DFT results

According to PBEsol on rescaled r2SCAN geometries, a free-standing 2.99 nm thick (10-10) film of Pt2Al3 (space group P-3m1) (25 atomic layers, both faces Al-terminated, 300 K, current along [1-210]) (remark: not checked against measurements) has a ballistic conductance per unit width of 16.1 G₀/nm, a G<sub>ballistic</sub>/A of 0.418 ×10¹⁵ S/m², a per-area ballistic conductance ratio (G/A)/(G/A)_bulk of 0.862 and a bulk-normalized conductivity (CRTA, same τ as bulk) of 0.781.
According to r²SCAN, a freestanding 0.66-nm-thick (112)-oriented thin film of tetragonal niobium phosphide (NbP) (space group I4<sub>1</sub>md, no. 109) ([1-10] transport at 300 K, asymmetrically terminated film of 6 atomic planes, Nb-terminated top side decorated with ordered H adatoms at an areal density of 3.4 nm⁻²) (remark: not checked against measurements; very sensitive to the Fermi level) has a ballistic conductance per unit width of 2.31 G₀/nm, a G<sub>ballistic</sub>/A of 0.273 ×10¹⁵ S/m², a per-area ballistic conductance ratio (G/A)/(G/A)_bulk of 4.13 and a bulk-normalized conductivity (CRTA, same τ as bulk) of 1.71.